DFT results

r²SCAN ΔSCF on r²SCAN+rVV10 geometries run on (101) surface of α-cristobalite SiO2 with a single-silanol density of 4.9 nm⁻², W atom (in Cl3HW; bonded to H and 3 Cl, and to 2 O of the surface) of the adsorbed product of the step O-WCl4* + AlHMe2 → O-WHCl3* + AlMe2Cl (earlier: WCl5 binds at O-H and loses Cl as HCl), at a coverage of 0.61/nm² (remark: not checked against measurements; the product may have lower forms; less sure, as electrons probably drifted into a level that the hole pulls down; about the mean of a spin-split line; less sure for a transition metal in a compound) finished: XPS chemical shift of W 4f7/2 vs. W bonded to 6 F in WF6(g) = -5.33 eV, final-state term of ΔBE(W 4f7/2) vs. gas-phase WF6 (reference W bonded to 6 F) = -1.78 eV
HSE06//r²SCAN+rVV10 run on GaN (10-10) surface, bare before adsorption, with 4.1 × 10¹⁴ Cl atoms/cm² adsorbed, 0.99 nm² supercell finished: vacuum potential energy step change from the unmodified surface, relative to the deep-slab potential = 1.02 eV
rev-vdW-DF2 run on bare TiO2(110) in the rutile structure, ordered monolayer of the carboxylic acid C12H22O2 (R-COOH → RCOO* + H*, R = undec-10-enyl, H* on a surface anion), coverage 3.49 molecules nm⁻², 2 per surface cell (remark: this kind of calculation missed its lab check; sensitive to the slab's thickness; such tilts were far too large; protons moved, so the layer isn't quite the equation's product) finished: average tail tilt angle from the surface normal = 52.5 degrees
rev-vdW-DF2 run on SiH3Cl* → SiH2Cl* + H* on Cl-precovered Ni/Si-terminated NiSi(111) (6.9 Cl/nm²), supercell area of 1.16 nm² finished: length of the breaking Si-H bond in the transition state = 2.06 Å, imaginary frequency of the transition state (magnitude, rigid slab) = 428 cm-1, net Bader charge of the adsorbate at the transition state = -0.06 e, change in forward activation energy on including zero-point energy = -0.04 eV
PBEsol ΔSCF on r²SCAN+rVV10 geometries run on a-HfO2 functionalized with OH at 6.7 groups/nm², surface O atom (bonded to H and 3 Hf; 1.6 Å below the adsorbate-free surface's top heavy atom) beside the adsorbed product of the step O-H* + Ta(NMe2)5 → O-Ta(NMe2)4* + HNMe2, at a coverage of 0.84/nm² (remark: its lab check passed, but had no case like this; one small patch, and a learned potential made the glass; the product may have lower forms) finished: O 1s binding energy (referenced to the vacuum level of the adsorbate-free surface, calibrated to one measured line) = 536.89 eV, XPS chemical shift of O 1s from the substrate component = 2.38 eV
HISS run on Cl on O's site in amorphous In-Ga-Zn oxide (In:Ga:Zn = 4:1:1), mean over sites (remark: a learned potential made the glass; not checked against measurements; the sites that gave a value needn't be typical) finished: incorporation energy of ½Cl2 into the O vacancy (initial charge +2, final charge +1, Fermi energy at the CBM, negative if exothermic) = -1.73 eV
PBEsol on r²SCAN+rVV10 geometries run on perovskite SrTiO3/CaTiO3 (110) superlattice, 3 and 1 cation planes in turn, stress-free, space group Pnc2, pseudocubic axes a ≤ b (remark: not checked against measurements) finished: average Born effective charge of Ti along the a axis = 7.06 e, average Born dynamical charge of Ti along b = 7.06 e, average Born effective charge of Ti along the c axis = 6.51 e, average Born effective charge of O along the a axis = -3.19 e, average Born dynamical charge of O along b = -3.19 e, average Born effective charge of O along the c axis = -3.03 e
DD-RSH-CAM run on Ta3N5 in Cmcm, Mn on Ta's site, on the 8f site with 6 N neighbours at a mean 2.09 Å finished: shortest Mn–N bond length, q = +2 = 1.88 Å, displacement of Mn from the lattice site in charge state +2 = 0.19 Å, shortest Mn–N bond length, q = +1 = 1.91 Å, displacement of Mn from the lattice site in charge state +1 = 0.18 Å, shortest Mn–N bond length, q = -1 = 2.01 Å, displacement of Mn from the lattice site in charge state -1 = 0.10 Å
r2SCAN meta-GGA run on w-aluminum nitride, point defect Tc_{Al}, total spin moment of 0 μB in the 0 charge state and 1 μB in the -1 charge state, with a metastable structure in the -1 charge state (remark: such energies were too low in their lab check) finished: vertical transition energy for radiative electron capture, initial charge state 0 = 0.43 eV, vertical photoionization energy for electron emission from charge state -1 = 1.88 eV, Eem^vert (h⁺ capture, initial q = -1) = 3.02 eV, E_abs for hole photoemission to the valence band from q = 0 (vertical) = 4.48 eV
HSE06 hybrid DFT run on monoclinic zirconia in #14, (Si_{Zr} + H_{i}) complex, charge 0, spin 1/2, about C1 symmetry, nucleus: Si with 3 O at 1.63 to 1.66 Å and 1 Zr at 2.87 Å, part of the defect and with the most spin (remark: this charge is never the stable one; the isotropic part lacks core polarization) finished: isotropic hyperfine interaction with the ²⁹Si nucleus = -1060 MHz, axial component b of the ²⁹Si hyperfine tensor (A∥ = a + 2b) = -56.1 MHz
r²SCAN with semicore states run on amorphous oxide of In and Zn in the atomic ratio 1:5, Zn atom (bonded to 4 O at 1.93 to 2.06 Å), no defects, quench #5 (remark: such values missed their lab check; a learned potential made the glass) finished: ⁶⁷Zn quadrupolar coupling constant C_Q = -19.4 MHz
ωB97X-D3(BJ) run on the gas-phase silylation Pt(acac)2 + SiH2Cl2 → Pt(SiHCl2)(acac) + Hacac, Hacac: acetylacetone (enol), acac: acetylacetonate finished: TS entropy at 298 K and 1 bar relative to separated reactants (singlet pathway, step 2 of 2) = -155.7 J/(mol K), ΔZPVE (TS minus isolated reactants, singlet PES, step 2 of 2) = -1.8 kJ/mol
harmonic transition-state theory on rev-vdW-DF2 run on reaction Ir(acac)(CO)2* → Ir(acac)(CO)* + CO* on Ir(211) precovered with 7.7 CO per nm², 1.82 nm² cell, acac: acetylacetonate (remark: this method missed its lab check on clean surfaces' barriers; an adsorbed state may be short-lived; it may split as it lands; may be too fast, as any rise to the separated fragments isn't counted) finished: log₁₀ of the forward rate constant kf (s⁻¹) at 200 °C = 11.9, log₁₀ of the forward rate constant kf (s⁻¹) at 300 °C = 12.1, log₁₀ of the forward rate constant kf (s⁻¹) at 400 °C = 12.3
r2SCAN meta-GGA run on amorphous Ga-Zn oxide (Ga:Zn = 1:1), O atom (bonded to 2 Ga and 1 Zn; 4.00 Å from the defect) at an O vacancy holding two H (charge +2; as one H on metal and a hydroxyl; the missing O was bonded to 2 Ga and 1 Zn; nearest metals Ga at 1.8 Å, Zn at 2.2 Å, Ga at 2.9 Å, Zn at 3.1 Å and Ga at 3.2 Å) (remark: not checked against measurements; a learned potential made the glass; without the cell's charged background, about 0.2 eV higher per unit of positive charge; with the core hole its sign may differ) finished: O 1s binding energy shift in the initial-state approximation, relative to the O mean in the pristine film = 0.16 eV, initial-state ΔBE(O 1s) vs. the same atom without the defect = -0.01 eV
HSE06 on r²SCAN+rVV10 geometries run on perovskite BaTiO3 with 4 Ba replaced by La and 4 Ti by Al in a supercell of 8 formula units, one quasi-random structure, cell and atomic positions fully optimized (remark: not checked against measurements) finished: energy of formation from the perovskites, 0.5 BaTiO3 + 0.5 LaAlO3 = 172.6 meV per formula unit
harmonic transition-state theory on r²SCAN+rVV10//rev-vdW-DF2 run on bond-breaking step CH3OH* → CH2OH* + hydrogen adatom on ruthenium (0001) with a preadsorbed CO density of 5.9 nm⁻², supercell area of 1.02 nm² (remark: the same calculation in rev-vdW-DF2 missed its lab check on clean surfaces' barriers; any barrier to entering the layer is left out) finished: log10 of the reactive sticking coefficient at 300 °C, neglecting site blocking by the layer = -0.5
r²SCAN with HSE06 band edges run on HZO in #2, point defect Mn_{i}, chemically ordered alloy, growth conditions giving the lowest formation energy, Δμ(Mn) = 0 eV with respect to elemental Mn (remark: a lower state may be missing; the defect may not keep this charge in a larger cell; not checked against measurements) finished: E_form at the VBM (q = -3) = 18.90 eV
HISS run on C_Si substitutional defect near the SiO2-on-4H-SiC polar-face interfaces (model 3), amorphous SiO2 on 4H-SiC(0001) (Si face), interface no. 1, 5.1 Å from the interface into the SiO2, site with 4 O nearest neighbours (remark: one site in one model; the same calculation in HSE06 missed its lab check) finished: Fermi level above the 4H-SiC VBM at which charge states 0 and -1 have equal formation energy = 3.62 eV
r²SCAN+rVV10 run on amorphous Al3O3N, reaction Al-N + H2 → Al-H + H-N of one molecule with one Al-N bond, at one 1.85 Å bond picked as typical, with the attacked Al bonded to 2 O and 2 N, and the leaving N to 4 Al at angles of 85°, 107° and 125° to the bond (remark: this method missed its lab check on reaction energies; a learned potential made the glass; other bonds change too; the search is unsure in glasses with a metal; the attacked bond doesn't fully break) finished: ΔrG at 25 °C and gas partial pressures of 1 bar each = 2.55 eV, ΔrG at 400 °C and gas partial pressures of 1 bar each = 3.05 eV, ΔrG at 900 °C and gas partial pressures of 1 bar each = 3.73 eV
HISS run on oxygen vacancy in amorphous In–W–Zn–O (In:W:Zn = 3:1:2), averaged across sites, EF at the CBM, relative to half the O2 energy (remark: a learned potential made the glass; not checked against measurements; single trapped electrons weren't searched, and may be lower in hybrids) finished: energy of formation for charge state +2 = 4.77 eV
collision-limit rate theory on ωB97M-V//ωB97X-D3(BJ) run on gas-phase ligand exchange between ZrHF3 and AlH3 to form ZrH2F2 and AlH2F (remark: not checked against measurements; no saddle was found, and the real rate may be far lower; the pair may be trapped as a complex) finished: log10 of an upper bound on the high-pressure-limit rate coefficient in cm³ molecule⁻¹ s⁻¹ at 100 °C = -14.7, log10 of an upper bound on the high-pressure-limit rate coefficient in cm³ molecule⁻¹ s⁻¹ at 200 °C = -13.3, log10 of an upper bound on the high-pressure-limit rate coefficient in cm³ molecule⁻¹ s⁻¹ at 300 °C = -12.5, log10 of an upper bound on the high-pressure-limit rate coefficient in cm³ molecule⁻¹ s⁻¹ at 400 °C = -11.9
HSE06 on r²SCAN geometries run on IGZO, recoiling O atom, Ga/Zn-ordered layered cell with b shortest and c longest, coordinated by 2 Ga and 2 Zn, 182-atom cell, 0 K, kick direction [0.73 1 0.09], 38° off the closest bond direction, missing the O atom 3.2 Å downrange by 0.5 Å, one MD trajectory at 15.7 eV recoil energy (remark: not checked against measurements) finished: excess energy of the relaxed damaged cell over the undamaged cell = 5.95 eV
DFT (PBEsol) run on W in Im-3m, adsorbed atomic H on the (110) surface, unreconstructed, with the step along [1-11], on the vicinal (5 4 -1) surface with terraces 11.6 Å wide, one H per 8.2 Å of step, with H in the terrace's middle, bonded to 3 W of the terrace finished: height relative to the unrelaxed terrace = 1.02 Å, nearest H–W separation = 1.92 Å
r²SCAN+rVV10 run on zero-bias MIM junction of FE HfO2(001) (Pca2_1) with W(110) on both sides, 8 cation planes thick, bcc W strained to fit the film, abrupt single-domain model, polarization counted from cubic fluorite, with 1/2 O added for each outermost cation at its top interface, polarized away from the top interface, planes counted from the interface that the polarization points away from (remark: not checked against measurements) finished: layer-resolved density of states at EF for cation layer 1 = 0.070 per eV per cation, layer-resolved density of states at EF for cation layer 2 = 0.0030 per eV per cation, layer-resolved density of states at EF for cation layer 3 = 0.00019 per eV per cation, layer-resolved density of states at EF for cation layer 4 = 1.6e-05 per eV per cation, layer-resolved density of states at EF for cation layer 5 = 5.1e-05 per eV per cation, layer-resolved density of states at EF for cation layer 6 = 0.00063 per eV per cation
r²SCAN-D4/SMD//B3LYP-D4 run on aqueous conversion of H2O2 + Si(OH)3(Si(GeH3)2(SiH3)) into H2O + Si(OH)3(OSi(GeH3)2(SiH3)), in pure water, 1 M undissociated molecules, continuum solvation only (remark: checked against only a few measurements) finished: ΔrG(25 °C) = -502.1 kJ/mol
r²SCAN+rVV10//rev-vdW-DF2 run on reaction Rh(CH2CHCH2)(CO)2* → Rh(CO)2* + CH2CHCH2* on Si-terminated MnP-type RhSi(011) (axes b < a < c) precovered with 7.6 Cl per nm², supercell area of 1.58 nm² (remark: the same calculation in rev-vdW-DF2 missed its lab check on clean surfaces' barriers; the layer rearranges into a higher form than its reference, and a lower one may exist; the barrier may be too high, as the path starts above the reactants' lowest state) finished: activation barrier relative to the adsorbed reactant = 0.72 eV
rev-vdW-DF2//r²SCAN+rVV10 run on adsorbate-free rutile SnO2(110), etch step *Sn + *OH + HBr(g) → *Sn-Br + H2O(g) (HBr turning OH into H2O; once the site has reacted with 1 HBr), cell area 1.29 nm² (remark: not checked against measurements; a better way to the gas may need less; sensitive to the slab's thickness) finished: desorption energy E_des of the volatile product = 1.96 eV
r2SCAN meta-GGA run on amorphous In-Ga oxide (In:Ga = 1:5), O atom (bonded to 1 In and 2 Ga; 3.75 Å from the defect) at an O vacancy holding one H (charge +1; as H on metal; the missing O was bonded to 1 In and 2 Ga; nearest metals Ga at 1.6 Å, Ga at 2.0 Å, In at 2.5 Å, Ga at 3.3 Å and Ga at 3.6 Å) (remark: such values missed their lab check; a learned potential made the glass) finished: ¹⁷O quadrupolar coupling constant C_Q = 5.67 MHz, EFG asymmetry parameter η = 0.28
HSE06 on r²SCAN+rVV10 geometries run on single-layer TiOI2 with the NbOI2-type structure, after relaxation of an initially polar structure (remark: not checked against measurements) finished: calculated band-gap energy = 1.2 eV
r2SCAN meta-GGA run on iridium oxide in #136, rhodium diffusion by exchange with a vacancy, substitutional on the Ir site, paired with an Ir vacancy, chemical potentials limited by the elemental phases or spontaneous vacancy formation, competing compounds neglected (remark: this method missed its lab check; diffusion in real samples may be far faster) finished: activation energy of diffusion with equilibrium vacancies, Ir-rich = 8.46 eV, activation energy of diffusion with equilibrium vacancies, O-rich = 5.61 eV
rev-vdW-DF2 run on reaction Co(tmeda)Cl2* → Co(CH3N(CH2)CH2CH2N(CH3)CH3)Cl2* + H* on Si-terminated CoSi2(111) precovered with 5.4 CH3 per nm², 1.49 nm² cell, tmeda: tetramethylethylenediamine (remark: the surface itself rearranges) finished: length of the breaking C-H bond in the transition state = 2.19 Å, imaginary frequency of the transition state (magnitude, rigid slab) = 87 cm-1, net Bader charge of the adsorbate at the transition state = -1.08 e, change in forward activation energy on including zero-point energy = -0.13 eV
PBE0-D3(BJ)/SMD//B3LYP-D4 run on the aqueous cleavage of the Si-Si bond of SiH(SiH3)2-SiH3 (a cluster model of silicon) by water, 6 further explicit waters, in pure water, associative path (remark: this method missed its lab check) finished: G(reactant complex) − G(separated reactants) at 25 °C = 19.1 kJ/mol, Gibbs free energy of the intermediate (adduct) relative to the separated reactants at 25 °C = 99.0 kJ/mol, G_rel(TS2) for Si-Si scission and H transfer (T = 25 °C, isolated reactants = 0) = 131.9 kJ/mol, Gibbs free energy of the product complex relative to the separated reactants at 25 °C = -13.3 kJ/mol